DFT results

Q: What does DD-RSH-CAM give for an yttrium-for-bismuth substitution in rhombohedral bismuth(III) telluride in R3̄m?
A: The nearest-neighbour Y–Te distance, charge state 0 is 3.08 Å and the displacement of Y from the lattice site in charge state 0 is 0.17 Å.